Simulation summary

| Compound | Symmetry | System | Theory | Remark | Result |
|---|---|---|---|---|---|
| trigonal Ca1 K2 Se2 | P-3m1 | (10-10) in-plane biaxial strain of -0.8% | DFT-r2SCAN | doubtful | hole mass (harmonic mean over directions) 2.552 m_e |
| Zn2Ti2SnO8 | C2/m | - | DFT-PBEsol | doubtful | hole mass (harmonic mean over directions) 1.679 m_e |
| CO2 | Pa-3 | at 4 GPa | r2SCAN-L | doubtful | hole mass (harmonic mean over directions) 3.708 m_e |
| monoclinic Sb2S3 (antimony trisulfide) | P21/m | - | DFT (LDA) | - | hole mass (harmonic mean over directions) 0.326 m_e |
| LiNbO3-type ZnGeO3 | R3c | - | DFT-PBEsol | - | hole mass (harmonic mean over directions) 2.504 m_e |
| C4H7I2NTe2 | Cc | - | vdW-DF3-opt2 | - | hole mass (harmonic mean over directions) 3.296 m_e |
| triclinic Au1 Cd1 F5 | P-1 | under biaxial strain of -2.25% in the (001) plane, other dimensions fixed | DFT-r2SCAN | - | hole mass (harmonic mean over directions) 1.824 m_e; energy relative to the unstrained cell 4.839 meV/atom; mean in-plane stress, positive in tension -2.292 GPa |
| trigonal As2 Li3 Y1 | P-3m1 | - | r2SCAN+SOC | - | hole mass (harmonic mean over directions) 0.274 m_e |
| orthorhombic As1 In1 O3 | Pnma | - | GAM | - | hole mass (harmonic mean over directions) 2.287 m_e |
| C7H6P2 | P21 | - | DFT (LDA) | doubtful | hole mass (harmonic mean over directions) 4.699 m_e |
| monoclinic Cd3 Mg1 Se6 Zn2 | Cm | (001) in-plane biaxial strain of -1.5% | DFT-PBEsol | - | hole mass (harmonic mean over directions) 0.252 m_e; energy relative to the unstrained cell 2.836 meV/atom; mean in-plane stress, positive in tension -1.092 GPa |
| monoclinic In1 N6 Y5 | P2/m | - | DFT-PBEsol | - | hole mass (harmonic mean over directions) 0.394 m_e |
| orthorhombic Cs2 Pb1 Te2 | Ibam | (001) in-plane biaxial strain of -2.4% | DFT-r2SCAN | doubtful | hole mass (harmonic mean over directions) 0.991 m_e |
| triclinic O11 Sc2 Si4 | P-1 | -1.6% axial strain in the [100] direction | rev-vdW-DF2 | doubtful | hole mass (harmonic mean over directions) 5.896 m_e |
| cubic Ca1 Na1 Sb1 | F-43m | - | DFT (LDA) | doubtful | hole mass (harmonic mean over directions) 1.974 m_e |
| zinc-blende Si0.5Sn0.5 | - | (111) in-plane biaxial strain of +0.75% | DFT-r2SCAN | - | hole mass (harmonic mean over directions) 0.109 m_e; energy relative to the unstrained cell 1.403 meV/atom; mean in-plane stress, positive in tension 1.094 GPa |